* Ca$_4$N$_4$Se [Pnma, No. 62]: HSE calculated band gap 0.00 eV
* Cl$_6$NaScV [P-31c, No. 163]: HSE calculated band gap 3.28 eV
* Br$_5$Cl$_2$Cs$_3$Ge$_2$ [I4/mmm, No. 139]: HSE calculated band gap 1.41 eV
* CsPbRhCl6 [P312]: r2SCAN+rVV10 calculated band gap 1.87 eV
* Cs2Ce2ZrSe6 [C2/m]: HSE calculated band gap 2.52 eV
* Ra2GdSbO6 [Fm-3m]: HSE calculated band gap 5.25 eV
* NiRh$_2$V [R-3m, No. 166]: r²SCAN calculated band gap 0.00 eV
* B$_6$BrNa$_3$O$_{10}$ [Pnma, No. 62]: HSE calculated band gap 6.15 eV